r²SCAN+rVV10 gives Y6Bi2SbSe3 (C2/m) a stiffness matrix element C44 of 75.2 GPa, a stiffness matrix element C55 of 34.4 GPa, a stiffness matrix element C66 of 32.6 GPa, a stiffness matrix element C15 of 18.9 GPa, a stiffness matrix element C25 of -12.3 GPa and a stiffness matrix element C35 of -9.3 GPa. r²SCAN+rVV10 predicts that NbS2Cl2 (#12) has a stiffness matrix element C44 of 8.1 GPa, a stiffness matrix element C55 of 7.2 GPa, a stiffness matrix element C66 of 48.6 GPa, a stiffness matrix element C15 of 0.3 GPa, a stiffness matrix element C25 of -1.1 GPa and a stiffness matrix element C35 of 1.6 GPa. DFT-r2SCAN predicts that Sc3Ag2Zn (#123) has a stiffness matrix element C11 of 117 GPa, a stiffness matrix element C12 of 70.4 GPa, a stiffness matrix element C13 of 72.4 GPa, a stiffness matrix element C33 of 115 GPa, a stiffness matrix element C44 of 56.4 GPa and a stiffness matrix element C66 of 55.6 GPa. DFT-r2SCAN predicts that Y8CSe3S3 (#166) has a stiffness matrix element C11 of 150 GPa, a stiffness matrix element C12 of 41.0 GPa, a stiffness matrix element C13 of 54.7 GPa, a stiffness matrix element C33 of 133 GPa, a stiffness matrix element C44 of 63.9 GPa and a stiffness matrix element C14 of -19.3 GPa.